First-principles data

CdTe (cadmium(II) telluride) in F-43m, cubic, under [111] uniaxial compressive stress / DFT (r2SCAN) (remark: past the first instability in r2SCAN) / transverse strain (along [1-10], at 26% compressive strain): 7.7 % / transverse strain (along [1-10], at 28% compressive strain): 8.2 % / transverse strain (along [1-10], at 30% compressive strain): 8.7 %
2H-tungsten(IV) sulfide in P63/mmc, hexagonal, Cl_S-H_i complex, 2H polytype, at the measured lattice, charge 0, Cs symmetry, local vibrational mode: the 5th highest of 6, mostly of atoms other than the defect's H, in a phonon gap / DFT (r2SCAN) (remark: its lab check passed, but had no case like this) / isotope shift of the harmonic wavenumber (³⁷Cl in place of ³⁵Cl at a Cl 1.85 Å from the defect's H): -5.7 cm-1
Co (cobalt metal) in P63/mmc, hexagonal, [0001] step on the (10-10) surface, monolayer-high step on the unreconstructed (2-1-10) vicinal surface, 3.7 Å wide terraces with closely spaced top two planes, edge termination second lowest in PBEsol energy, with 5-fold coordinated Co as its least coordinated atom / DFT (PBEsol) / lowering of the step energy by relaxation (per period): 138 meV / number of missing neighbours per period (within 2.92 Å, beyond the terraces'): 5 / step period: 3.96 Å / step height: 2.13 Å
a-InGaO (In:Ga = 1:2), O atom (neighbours Ga at 1.87 Å (which has 4 O), In at 2.11 Å (5 O), In at 2.19 Å (6 O); 2.53 Å from the defect) at an O vacancy (charge +2; the missing O was bonded to 3 Ga; nearest metals Ga at 1.9 Å, Ga at 2.2 Å, Ga at 2.6 Å, In at 2.8 Å and Ga at 3.1 Å), 1 eV broadening, energies calibrated against the measured ZnO peak / LAK with a full core hole on r2SCAN geometries (remark: not checked against measurements; a learned potential made the glass; includes a lasting rearrangement of the glass) / peak cross-section of the O K-edge absorption (1st of 4 peaks): 0.91 Mb / peak cross-section of the O K-edge absorption (2nd of 4 peaks): 0.85 Mb / peak cross-section of the O K-edge absorption (3rd of 4 peaks): 1.03 Mb / peak cross-section of the O K-edge absorption (4th of 4 peaks): 0.30 Mb
NiSi (nickel monosilicide) in Pnma, orthorhombic, unsupported (010) film with a thickness of 1.17 nm, made, 7 layers of atoms, upper face decorated with ordered chlorine adatoms (3.5 nm⁻²), J ∥ [100], T = 300 K / PBEsol on rescaled r2SCAN geometries (remark: not checked against measurements) / ballistic conductance per width (Fermi level shifted by -0.2 eV): 7.31 G₀/nm / ballistic conductance per width (Fermi level shifted by -0.1 eV): 7.70 G₀/nm / ballistic conductance per width (Fermi level shifted by +0.1 eV): 8.90 G₀/nm / ballistic conductance per width (Fermi level shifted by +0.2 eV): 8.53 G₀/nm
C in Fd-3m, Al on C's site at the 90° Shockley partial, Burgers vector 1/6⟨112⟩, line along ⟨110⟩, glide plane (111), core structure: glide set, with the double-period reconstruction, one defect per 10.1 Å of line / HSE06 on r2SCAN geometries (remark: not checked against measurements) / most stable charge state (at the core, Fermi level at mid-gap): -1 e / most stable charge state (in the bulk, Fermi level at mid-gap): -1 e / transition level above the bulk valence band (0/-1, at the core): 1.04 eV / transition level above the bulk valence band (+1/0, in the bulk): 0.08 eV / transition level above the bulk valence band (0/-1, in the bulk): 0.92 eV
otherwise H-passivated (110) surface of Si, band of the Si-H stretch of SiH bonded to three Si (one mode per cell) beside the reacting site before the step SnH4(g) → SnH3* + H* (at two bonded surface atoms (bare Si and bare Si)), 1.3 nm² surface cell / rev-vdW-DF2 / mean length of the stretching bonds: 1.509 Å
gaseous Mg(OH)(acac), name: (acetylacetonato)(hydroxo)magnesium / ωB97M-V without VV10//ωB97X-D3(BJ) / dipole moment: 4.16 D
SiO2(101) (α-cristobalite, 4.9 single silanols/nm²), reaction O-H* + Si(OMe)4 + H2O → O-Si(OMe)3* + MeOH + H2O (first ligand exchange), cell area 1.63 nm² / HSE06-D3(BJ)//r2SCAN+rVV10 with a ωB97M-V cluster correction (remark: r2SCAN+rVV10 missed its lab check on barriers; the saddle covers only part of the step) / activation barrier (from the adsorbed state): 1.32 eV / transition-state energy (relative to the separated reactants): -0.55 eV / reverse barrier (from the adsorbed products): 1.30 eV
free-standing (001) slab of antipolar orthorhombic (Pbca) Hf0.5Zr0.5O2 with 6 cation layers, hkl for a, b, c = 10.0, 5.2, 5.1 Å, Hf and Zr on alternating planes, no adsorbates, 2 Gd_Hf and 1 V_O in each 53 Å² surface cell, dopants in cation layer 1 / PBEsol on r2SCAN+rVV10 geometries (remark: not checked against measurements; includes a lasting rearrangement of the host) / solution energy (taking up bixbyite Gd2O3 and giving off monoclinic HfO2): -0.395 eV per Gd / change on doping in the vacuum-level step (face near the dopants minus far face): -0.16 eV
Au (gold) in Fm-3m, cubic, interstitial C (C_i) diffusion / PBEsol + harmonic transition-state theory on rescaled r2SCAN geometries and vibrations (remark: the same calculation in r2SCAN missed its lab check on diffusivities) / log10 of the diffusivity in m²/s (100 °C): -14.0 / log10 of the diffusivity in m²/s (400 °C): -10.5 / log10 of the diffusivity in m²/s (800 °C): -8.9 / activation energy of diffusion (Arrhenius slope at 400 °C): 0.58 eV / log10 of the diffusion prefactor D0 in m²/s (400 °C): -6.2
Ta3N5 in Cmcm, Sr on Ta's site, on the 4c site with 6 N neighbours at a mean 2.08 Å / DFT (r2SCAN) (remark: this charge state isn't settled) / local moment on the Sr atom (charge 0, in its PAW sphere): 0.00 μB
amorphous In2O3, O atom (of a hydroxyl; neighbours In at 2.15 Å (which has 6 O), In at 2.20 Å (6 O), In at 2.29 Å (6 O); H at 0.978 Å; 0.98 Å from the defect) at interstitial H (charge -1; as a hydroxyl; nearest metals In at 2.6 Å, In at 2.7 Å, In at 2.7 Å, In at 2.7 Å and In at 2.9 Å) / LAK on r2SCAN geometries (remark: such values missed their lab check; a learned potential made the glass; it may ionize in a larger cell; metals trap two of the electrons, and in HSE06 such forms are almost never as stable as charge +1) / quadrupole coupling C_Q of ¹⁷O: -6.59 MHz / field-gradient asymmetry η: 0.14
HfZrO4 in Pc, Ta on Hf's site next to interstitial H, polar orthorhombic phase, Hf and Zr in alternate (001) planes, charge +1, spin 1/2, about C1 symmetry, nucleus: Zr with 7 O at 2.04 to 2.25 Å, 3.46 Å from the atom with the most spin / DD-PBE0 on HSE06 geometries (remark: hardly checked against measurements for such a metal; this charge is never the stable one; the isotropic part lacks core polarization) / axial ⁹¹Zr hyperfine coupling b (A∥ = a + 2b): -0.43 MHz
fluorinated β-Ga2O3 (010) surface with an F coverage of 11.6 nm⁻², ligand transfer F* + GaCl3 → Cl* + GaFCl2, which hands Cl to a top Ga atom (originally bonded to 3 F and 2 O), 1.37 nm² supercell / rev-vdW-DF2//r2SCAN+rVV10 (remark: not checked against measurements; the ligand ends on another atom; the surface is metastable, as it has a lower form) / reaction energy (from the most strongly bound state found to the separated products): 1.65 eV
an Al vacancy near the interface of pseudomorphic Al0.5Ga0.5N on GaN(0001), 3.5 Å into the Al0.5Ga0.5N from interface 2, the N face, (000-1), of GaN against Al0.5Ga0.5N, at a site bonded to 4 N / hybrid DFT (HSE06) (remark: one site in one model; a broken-symmetry spin state; this method missed its lab check) / effective correlation energy U (charge 0): 0.69 eV
a-GaZnO (Ga:Zn = 1:5), O atom (bonded to 1 Ga and 3 Zn; 3.51 Å from the defect) at an O vacancy holding two H (charge 0; as two H on metals; the missing O was bonded to 1 Ga and 3 Zn; nearest metals Ga at 1.6 Å, Zn at 2.1 Å, Zn at 2.2 Å, Zn at 3.0 Å and Zn at 3.5 Å) / DFT (r2SCAN) (remark: not checked against measurements; a learned potential made the glass; includes a lasting rearrangement of the glass; with the core hole its sign may differ) / initial-state O 1s binding-energy shift (relative to its element's mean in the defect-free film): 0.35 eV / initial-state O 1s binding-energy shift (relative to the same atom without the defect): -0.14 eV
a-InGaO (In:Ga = 2:1), O atom (bonded to 3 In and 1 Ga at 1.84 to 2.65 Å), pristine, quenched model 5 / DFT (r2SCAN) (remark: such values missed their lab check; a learned potential made the glass) / quadrupole coupling C_Q of ¹⁷O: -3.46 MHz / field-gradient asymmetry η: 0.67
amorphous multicomponent oxide with In, Ga and Zn cations in a mole ratio of 1:1:2, In atom (bonded to 6 O; 2.84 Å from the defect) at interstitial H (charge -1; as a hydroxyl; nearest metals Ga at 2.3 Å, Ga at 2.4 Å, In at 2.8 Å, In at 2.8 Å and Zn at 2.9 Å) / LAK on r2SCAN geometries (remark: such values missed their lab check, which had only other elements; a learned potential made the glass; it may ionize in a larger cell; metals trap two of the electrons, and in HSE06 such forms are almost never as stable as charge +1; includes a lasting rearrangement of the glass) / quadrupole coupling C_Q of ¹¹⁵In: 312 MHz
bare tetragonal SrTiO3(001), TiO2-ended, ordered monolayer of the amine C4H11N (R-NH2 → RNH2*, R = butyl), grafting density 4.95 molecules/nm², 3 per simulation cell / BEEF-vdW on rev-vdW-DF2 geometries (remark: not checked against measurements) / reaction energy per molecule (from the uncoated surface and the gas, negative if favourable): -1.00 eV
a Ga dangling bond (backed by three N) near the interface of Si3N4 on the polar faces of GaN, 0.6 Å into the GaN from interface 1, the Ga face, (0001), of GaN against Si3N4, total charge 0, reaction: Ga• + HF → Ga-F + H / HISS (remark: one path at one site in one model; the released atom ends up bonded, not free; an end point may not be fully relaxed; the start is hardly a minimum; not checked against measurements) / energy of the initial state relative to the neutral dangling bond alone and HF in the gas: 0.79 eV
a parallel bilayer of MoGe2N4 sliding from AbBcBbA BcCaCcB to AbBcBbA CaAbAaC stacking, sites lettered from the bottom, anions in capitals / r2SCAN+rVV10 (remark: not checked against measurements) / change in the electrostatic potential step (vacuum above minus below): -240.5 mV / switchable 2D polarization (half the magnitude of the change in the vertical dipole per area): 1.065 pC/m / interlayer binding energy: 27.19 meV/Å² / sliding barrier: 17.86 meV per unit cell / sliding barrier per area: 2.297 meV/Å² / peak interlayer shear stress: 674 MPa
breaking of the Si-N bond of the SiN_x model cluster Si(NHSiH3)2(NH2)-NHSiH3 by the H3PO4/H3O⁺ pair in water, explicit solvation by 3 extra waters, 1 molar etchant in preassociated form, associative channel / ωB97M-V/SMD//B3LYP-D4 (remark: this method missed its lab check) / Gibbs energy of the reactant complex relative to the separated reactants (25 °C): -31.3 kJ/mol / Gibbs energy of the first transition state relative to the separated reactants (Si-O forms, 25 °C): 8.2 kJ/mol / Gibbs energy of the first intermediate relative to the separated reactants (adduct, 25 °C): -23.9 kJ/mol / Gibbs energy of the second transition state relative to the separated reactants (H transfer, 25 °C): -18.3 kJ/mol / Gibbs energy of the second intermediate relative to the separated reactants (adduct, 25 °C): -46.0 kJ/mol / Gibbs energy of the third transition state relative to the separated reactants (Si-N breaks, 25 °C): -29.9 kJ/mol
gaseous Ni(CO)2(NCMe), name: (acetonitrile)dicarbonylnickel / r2SCAN-D4//ωB97X-D3(BJ) (remark: not checked against measurements; the ion may have a lower form) / adiabatic electron affinity: 0.63 eV